Computed values

Within PBE, ordered Al0.5In0.5GaZnO4 in Pm, No. 6 (remark: doubtful: it includes the strain energy of another functional's geometry) is found to have a formation energy from the elements of -1.8 eV atom⁻¹. ordered PdSi0.75Ge0.25 in Pm, No. 6 was studied in WC, where its formation energy from the elements equals -0.6 eV atom⁻¹. Cu3Au-type PdCu3 was studied in PET-OMat-S (machine-learned potential), where its formation energy from the elements equals -0.1 eV atom⁻¹. Ge5Si4C3 in Cm, No. 8 was studied in MACE-MPA-0 (machine-learned potential), where its formation energy from the elements equals 0.3 eV atom⁻¹. Within r²SCAN+SOC, Cs2PtCl5F in I4mm, No. 107 is found to have a formation energy from the elements of -1.7 eV atom⁻¹. Ca6AuMg in C2/m, No. 12 was studied in SevenNet-l3i5 (machine-learned potential), where its formation energy from the elements equals -0.2 eV atom⁻¹. Within PET-MAD-S 1.6 (machine-learned potential), AgAuCu2Al8 in C222, No. 21 is found to have a formation energy from the elements of -0.1 eV atom⁻¹. Within LDA, tetragonal lanthanum carbide is found to have a formation energy from the elements of 0.0 eV atom⁻¹. Measurements on it find a formation enthalpy of -17 kcal/mol, or -0.246 eV/atom (298 K).